First-principles data

DD-RSH-CAM with spin-orbit coupling run on KCaICl2 (Cmcm, #63) finished: calculated minimum direct energy gap less the fundamental gap with the dielectric-dependent range-separated hybrid DD-RSH-CAM = 0.00 eV
PBEsol run on Mg2IrH4 (C2/m) finished: ω_log = 27.7 meV, London penetration depth λL in the clean limit = 64 nm, ξ_clean = 92 nm, Fermi-surface variation of the superconducting energy gap Δ = 94 %, λ × mean-squared phonon energy = 1300 meV²
r²SCAN+rVV10 run on K2TeI4 (P4/mmm, #123) finished: static k value = 8.4
r2SCAN run on WOsPt (Ama2, #40) finished: calculated bandgap energy = 0.00 eV
Boltzmann equation in PET-MAD (on a structure that the potential relaxed and DFT didn't) run on BaGeB2O6 (R-3, #148), temperature: 300 finished: MLIP-BTE mean free path Λ50 at 50% thermal conductivity accumulation at 300 K = 22.0 nm
r²SCAN+rVV10 run on trigonal potassium fluorogermanate finished: static k value = 5.7
r²SCAN+rVV10 run on Na3SbBr6 (R-3, #148) finished: net magnetic moment μ = 0.00 Bohr magnetons per atom
r²SCAN+rVV10 run on SnPSeS2 (Pc, #7) finished: theoretical density = 4.01 g/cm3, decomposition energy ΔEd (compound minus competing phases) = 9 meV/atom, cohesive energy = 3.55 eV per atom